Computed values

crystal  system  method  remark  bond dissociation energy at 0 K [eV]
gas-phase dissociation Al(hfac) → Al + hfac  hfac: hexafluoroacetylacetonato  r2SCAN-D4//ωB97X-D3(BJ)  not checked against measurements  5.18
gas-phase dissociation SiCl3(NEt2) → SiCl3 + NEt2  -  r2SCAN-D4//ωB97X-D3(BJ)  not checked against measurements  3.76
gas-phase dissociation InH(OiPr) → InH + OiPr  -  CCSD(T)//ωB97X-D3(BJ)  not checked against measurements  1.94
SiH2I → SiH2 + I (gas phase)  -  PBE0-D3(BJ)//ωB97X-D3(BJ)  not checked against measurements  2.54
YFCl2 → YFCl + Cl (gas phase)  -  ωB97M-V//ωB97X-D3(BJ)  not checked against measurements  5.34
the gas-phase dissociation Bi(SH)2 → Bi(SH) + SH  -  B2GP-PLYP-D3(BJ)//ωB97X-D3(BJ)  not checked against measurements  1.98
gas-phase dissociation MoCl5(NMe3) → MoCl4(NMe3) + Cl  -  PBE0-D3(BJ)//ωB97X-D3(BJ)  not checked against measurements  1.58
AlBr2I → AlBr2 + I (gas phase)  -  ωB97M-V//ωB97X-D3(BJ)  not checked against measurements  3.36
HCO → CO + H (gas phase)  -  PBE0-D3(BJ)//ωB97X-D3(BJ)  not checked against measurements  0.86
gas-phase dissociation BMeI → BI + CH3  -  PBE0-D3(BJ)//ωB97X-D3(BJ)  not checked against measurements  3.24
the gas-phase dissociation SbH2(NEtMe) → SbH(NEtMe) + H  -  CCSD(T)//ωB97X-D3(BJ)  not checked against measurements  2.65
HfBr4 → HfBr3 + Br (gas phase)  -  ωB97M-V//ωB97X-D3(BJ)  not checked against measurements  4.43
CF2ClI → CF2Cl + I (gas phase)  -  CCSD(T)//ωB97X-D3(BJ)  not checked against measurements  2.05
gas-phase Ru(CO)(N2) fragmentation yielding Ru(N2) and CO  -  CCSD(T)//ωB97X-D3(BJ)  not checked against measurements  2.27
the gas-phase dissociation LuBr → Lu + Br  -  r2SCAN-D4//ωB97X-D3(BJ)  not checked against measurements; includes a large, rough spin-orbit shift; an atom's spin-orbit lowering may be too small  4.79
gas-phase dissociation InH2(tBu) → InH(tBu) + H  -  ωB97M-V//ωB97X-D3(BJ)  not checked against measurements  2.98
SiF3(NH2) → SiF2(NH2) + F (gas phase)  -  PBE0-D3(BJ)//ωB97X-D3(BJ)  not checked against measurements  6.75
gas-phase dissociation GaMe2(iPr) → GaMe(iPr) + CH3  -  B2GP-PLYP-D3(BJ)//ωB97X-D3(BJ)  not checked against measurements  3.15
C2F5CH2OH → CF3CF2CHOH + H (gas phase)  parent molecule: 2,2,3,3,3-pentafluoro-1-propanol  r2SCAN-D4//ωB97X-D3(BJ)  not checked against measurements  3.77
gas-phase dissociation AlMe2(iPr) → AlMe2 + iPr  -  ωB97M-V//ωB97X-D3(BJ)  not checked against measurements  3.14
gas-phase Pt(CO)2(OH2) fragmentation yielding Pt(CO)2 and H2O  -  PBE0-D3(BJ)//ωB97X-D3(BJ)  not checked against measurements  0.13
gas-phase dissociation C6H5Cl → C6H4Cl (SMILES Clc1[c]cccc1) + H  parent molecule: chlorobenzene  PBE0-D3(BJ)//ωB97X-D3(BJ)  not checked against measurements  4.73
SiF2I → SiFI + F (gas phase)  -  B2GP-PLYP-D3(BJ)//ωB97X-D3(BJ)  not checked against measurements  4.68
gas-phase Rh(CO)(PF3) fragmentation yielding Rh(CO) and PF3  -  CCSD(T)//ωB97X-D3(BJ)  not checked against measurements; some of this molecule's thresholds have a large triples correction  1.57